compound  symmetry  method  remark  result
SrHfO₃  Cmcm  PBEsol  without LO-TO splitting  ω_max(Γ) 731 cm-1
TiGaO3  R-3  r²SCAN  -  crystallographic density Dx 5.428 g/cc; average nearest-neighbor distance ⟨dNN⟩ 1.936 angstrom; a-axis length 5.016 angstrom; c lattice constant 13.95 angstrom; mean Ga-site bond distance (CN = 6) 2.002 angstrom
Heusler Ni₂CuSb  -  r²SCAN  -  a-axis length 5.924 angstrom; crystallographic density Dx 9.671 g/cc; average nearest-neighbor distance ⟨dNN⟩ 2.565 angstrom
Cd₂Zn₃Se₃TeS  Cm  HSE06  -  V/N 26 Å^3/atom
NbTiS₃Te  P3m1  rVV10  -  N(E) within ~0.2 eV of EF 0.749 states/eV per atom; G_VRH 17.28 GPa; Young's modulus (Voigt–Reuss–Hill average) 45.84 GPa; elastic constant C11 109.3 GPa; elastic constant C12 63.42 GPa; elastic constant C13 10.70 GPa
CaAg2As2  I4/mmm  rMGGAC  -  N(E) within ~0.2 eV of EF 0.357 states/eV per atom
Ti2Ag  I4/mmm  PBEsol  -  resistivity–mean free path product in the basal plane 15.88 10⁻¹⁶ Ω m²; out-of-plane (c-axis) ρλ product 9.898 10⁻¹⁶ Ω m²
Sc₆AlSn  P4/mmm  PBEsol  -  ΔHf -0.4 eV/atom